r²SCAN+rVV10 run on β-Si3N4(0001) termination carrying 6.0 NH2 + 6.0 NH per nm², N atom (in ClH3NSi; bonded to 2 H and Si; accepting an H bond from N) of the adsorbed product of the step N-SiHCl2* + NH3 → N-SiHCl(NH2)* + HCl (earlier: SiHCl3 binds at N-H and loses Cl as HCl), surface coverage 0.67 nm⁻² (remark: the product may have lower forms) finished: internuclear distance of the nitrogen-hydrogen bond = 1.01 Å, internuclear distance of the nitrogen-silicon bond = 1.71 Å, H···A hydrogen-bond length (accepted from N) = 2.38 Å, z − z(top heavy atom of the adsorbate-free surface) = 2.2 Å